1. TmNi3Zn9 (space group C2/m): DFT-r2SCAN density 8.59 g/cm^3, energy above the lowest-energy combination of other phases -3 meV per atom, electronic DOS g(E$_F$) 0.40 per eV per atom
2. Bi$_{11}$In$_{20}$OsSe$_{48}$ (space group P1, #1): r2SCAN+rVV10 V/N 28.2 Å³/atom
3. Ruddlesden-Popper Sr2TiO4 (space group I4/mmm), V on Ti's site: the study of a defect (r2SCAN, against HSE06's band edges) defect formation energy at mid-gap under the most favorable growth conditions -0.58 eV, ΔH$_f$ of the defect at E$_F$ = E$_{VBM}$ + E$_g$/2 on its energetically preferred site, in its most favorable growth limit -0.58 eV
4. ScNi$_4$Au (space group F$\bar{4}$3m, #216): DFT-r2SCAN (remark: the magnetic order is undecided) largest atomic magnetic moment 0.38 Bohr magnetons, volume magnetization μ$_{0M}$ 0.19 T, absolute DOS spin polarization at E$_F$ 61 %, energy of the lowest non-ferromagnetic order relative to the ferromagnetic state 2 meV per magnetic atom
5. dipotassium cyanamide (K$_2$CN$_2$) (space group C2/m, #12): DFT-r2SCAN formation energy from the elements -0.60 eV/atom
6. ordered Hg$_{0.5}$Cd$_{0.5}$Te$_{0.5}$Se$_{0.5}$ (space group R3m, #160): HSE06+D3 formation energy from the elements -0.40 eV/atom
7. Mg2CdO3 (space group P-3m1): DFT-HSE06 theoretical minimum direct energy gap 3.85 eV
8. Sc2Se2S (space group C2/m), (001) surface: r2SCAN+rVV10 surface formation energy 0.79 J m⁻²
9. LiCu$_{11}$Nb$_4$Te$_{16}$ (space group I$\bar{4}$2m, #121): HSEsol V/N 26.2 Å³/atom
10. Mg$_3$MnTe$_4$ (space group Pmn2$_1$, #31): r2SCAN+rVV10 largest atomic magnetic moment 4.41 Bohr magnetons, volume magnetization μ$_{0M}$ 0.00 T, energy of the lowest non-ferromagnetic order relative to the ferromagnetic state -1 meV per magnetic atom
11. Sc$_4$AsS$_3$ (space group I4/mmm, #139): DFT-r2SCAN incompressibility 101 GPa
12. X2-Lu2SiO5 (space group C2/c), (10-1) surface: DFT-r2SCAN VBM depth below vacuum 7.12 eV
13. CsTbMgTe$_3$ (space group Cmcm, #63): r2SCAN+rVV10 incompressibility 21 GPa
14. Sb$_3$O$_2$F$_5$ (space group P2/c, #13): G0W0 with spin-orbit coupling theoretical energy band gap 6.06 eV
15. Li$_3$ScO$_3$ (space group R$\bar{3}$, #148): DFT-r2SCAN V/N 9.5 Å³/atom
16. K$_2$Pb$_2$Ge$_2$O$_7$(0001) surface (space group P$\bar{3}$, #147): DFT-r2SCAN surface formation energy 0.28 J m⁻²
17. ordered Mg$_{0.5}$Hg$_{0.5}$SiAs$_2$ (space group I$\bar{4}$, #82): DFT-HSE06 theoretical energy band gap 1.49 eV
18. SrCaMgP2 (space group Cmc21), (021) surface: DFT-r2SCAN (remark: may be polar) surface formation energy 0.91 J m⁻²
19. K8Ag8Bi7RhCl40 (space group P-1): HSEsol formation energy from the elements -1.20 eV/atom
20. Ag$_3$PTe$_4$ (space group Pmn2$_1$, #31): r2SCANh magnetization M 0.00 Bohr magnetons per atom
21. rock-salt GaN (space group Fm-3m): derived from r2SCAN, and from the RPA on the lowest face (on RPBE's orbitals, with r2SCAN's relaxation) K$_{Ic}$ (Griffith, RPA) 0.988 MPa √m
22. orthorhombic perovskite samarium ferrite: r2SCAN+U density 7.22 g/cm^3, energy above the lowest-energy combination of other phases -27 meV per atom [lab value: density 7.239 g/cm³ (single crystal, X-ray density, X-ray diffraction)]
23. Zn$_3$SeS$_2$ (space group Cc, #9): DD-RSH-CAM with spin-orbit coupling theoretical energy band gap 3.58 eV
24. CaTe$_2$O$_5$ (space group P2$_1$/c, #14): DFT-r2SCAN ε$_{inf}$ 3.55, frequency of the softest optical mode at the Brillouin-zone center 55 cm^-1, ω$_{max}$(Γ) with LO–TO splitting 796 cm^-1
25. aluminum(III) oxide (Al$_2$O$_3$) (space group Pbcn, #60), Fe$_{Al}$ defect: the study of a defect in HSE06 (with r2SCAN's lattice and size correction) donor ionisation energy E$_C$ − E$_D$ calculated with HSE06 6.58 eV, HSE06 defect acceptor level above the VBM 3.82 eV, depth of the deepest CTL from the closest band edge (HSE06 hybrid functional) 3.67 eV
26. Nd$_2$InTe (space group Cmcm, #63): r2SCAN+rVV10 (remark: 4f moments left out) magnetization M 0.00 Bohr magnetons per atom
27. AgZn2InTe4 (space group I-42m): the study of doping limits (r2SCAN, against HSE06's band edges) upper limit of the Fermi level under n-type doping, measured down from the CBM 0.39 eV, E$_{pin}$(p-type) − E$_{VBM}$ 0.22 eV
28. KLaSiSe4 (space group P21), (001) surface: DFT-r2SCAN VBM depth below vacuum 4.38 eV
29. Sc$_4$SiTe$_3$ (space group P6$_3$/mmc, #194): DFT-r2SCAN density 5.02 g/cm^3, energy above the lowest-energy combination of other phases 13 meV per atom, E$_{coh}$ per atom 4.68 eV/atom, electronic DOS g(E$_F$) 0.44 per eV per atom
30. TbTe3 (space group Cmcm): rev-vdW-DF2 V/N 29.9 Å³/atom
31. CaAs2P (space group P-1): r2SCAN+rVV10 V/N 22.0 Å³/atom
32. Sc$_3$IrSi$_3$ (space group Pnma, #62): DFT-r2SCAN V/N 17.0 Å³/atom